{"compound": "[B(HPO4)(OH)2]⁻(aq)", "system": "trigonal planar, singlet, ligand bound by 1 phosphoryl O, protonated at phosphoryl O; ligand, in any protonation state: phosphate", "method": "ωB97M-V/SMD//B3LYP-D4 with 12 explicit outer waters", "combined IAO charge of all outer-sphere H2O molecules [e]": -0.19}